Computed values

When Hf(W) in alpha-tungsten trioxide (P4/nmm) (x_Hf = 12.5%) is calculated with HSE06 hybrid DFT, the calculated gap between filled and empty levels is 0.000 eV. When neutral V(F) (2-fold site) in silver nickel gallium fluoride AgNi2GaF8 (Cmmm) (simulation box of 24 atoms) is calculated with HSE06 hybrid DFT, the calculated gap between filled and empty levels is 1.031 eV, the net spin moment of the cell is 7 μB and the largest spin moment on one atom is 1.811 μB. We ran HSE06 hybrid DFT on Pb(Tl) in cesium thallium vanadium selenide Cs2TlVSe4 (I-42m) (on 1 of 4 sublattice sites) and found that its calculated gap between filled and empty levels is 1.020 eV, its net spin moment of the cell is 1 μB and its largest spin moment on one atom is 0.866 μB. When neutral C(Ge) (site 2 of 7) in Ge7C (Imm2) (simulation box of 32 atoms) is calculated with GFN1-xTB (tight binding), the calculated gap between filled and empty levels is 0.000 eV. When silver thioarsenate (Ag3AsS4) (Pmn2_1) is calculated with HSE06 hybrid DFT, the calculated gap between filled and empty levels is 1.603 eV. We ran r2SCAN meta-GGA on the strontium zinc bismuth antimonide SrZnBiSb (C2/m) and found that its calculated gap between filled and empty levels is 0.000 eV. When Cr(Zn) in trirutile zinc tantalate (on 1 of 4 sublattice sites) is calculated with DFT (PBEsol), the calculated gap between filled and empty levels is 0.000 eV. We ran HSE06 hybrid DFT on the tungsten thallium silicide W9Tl2Si16 (P1) (small pair separation) and found that its calculated gap between filled and empty levels is 0.000 eV.